Computed values

Within r²SCAN, triclinic BGaIn2NP3 (space group P1) (biaxially strained by +2% in the (010) plane, cell otherwise fixed) is found to have a direction-averaged hole mass m_h (harmonic mean) of 0.163 m0, an elastic strain energy of 10.36 meV/atom and an avg. in-plane stress (+ = tension) of 4.662 GPa.
monoclinic CoMo4Ti (space group C2/m) was studied in EAM (force field) (remark: without LO-TO splitting), where its maximum zone-center phonon frequency (no LO-TO splitting) equals 300 cm-1.